Simulation summary

transition-state theory on HSE06-D3(BJ)//r2SCAN+rVV10 run on amorphous SiO2 with 4.1 OH per nm², carrying the product of O-H* + Ru(EtCp)(dmpd) → O-Ru(EtCp)* + Hdmpd, reaction Ru(EtCp)* + H2 → RuH* + EtCpH, 1.45 nm² cell, gas at 10 Pa (remark: not checked against measurements; a structure isn't fully relaxed; one patch of a glass that a learned potential made; the precursor's own reaction is doubtful; the reference surface isn't in its lowest form; the reference surface relaxed to a lower form; the slab has a lower form; with estimated vibrations) finished: −kB d ln k_des/d(1/T) of the gaseous product at 250 °C = 3.51 eV, decadic logarithm of the rate constant for release of the gaseous product from the surface in s⁻¹ at 250 °C = -14.5